{"compound": "silicon", "system": "In_Si–Va_Si center, charge -2, spin 1/2, about C2h symmetry, nucleus: Si with 4 Si at 2.35 to 2.36 Å, 3.91 Å from the atom with the most spin, mean of 4 alike", "method": "DD-PBE0 on HSE06 geometries", "net spin on the atom (in its Voronoi cell) [electrons]": 0.015}
{"compound": "4H-silicon carbide", "system": "As_Si–N_C center, 4H polytype, charge +1, spin 1/2, on the hexagonal site of C and the quasi-cubic site of Si, about Cs symmetry, nucleus: Si with 4 C at 1.86 to 1.89 Å, 3.02 Å from the atom with the most spin, mean of 2 alike", "method": "hybrid DFT (HSE06)", "remark": "the isotropic part lacks core polarization", "isotropic ²⁹Si hyperfine coupling a [MHz]": -30.5, "axial ²⁹Si hyperfine coupling b (A∥ = a + 2b) [MHz]": -2.03}
{"compound": "amorphous Al₂O₃ with 7.2 OH groups/nm²", "system": "surface Al atom (bonded to 4 O, and to N of the adsorbate; 1.7 Å below the adsorbate-free surface's top heavy atom) beside intact adsorbed SiMe3(NMe2), adsorbed at an areal density of 0.90/nm²", "method": "HSE06 ΔSCF on r²SCAN+rVV10 geometries", "remark": "its lab check passed, but had no case like this; one small patch, and a learned potential made the glass; the surface is metastable, as it has a lower form", "core-level Al 2p3/2 binding-energy shift (relative to the substrate's own line) [eV]": 0.74}
{"compound": "Re self-adatom on Re(0001)", "method": "RPBE", "remark": "the same calculation in r2SCAN+rVV10 missed its lab check on metal adatoms", "adsorption energy from the free atom (negative if bound) [eV]": -5.502}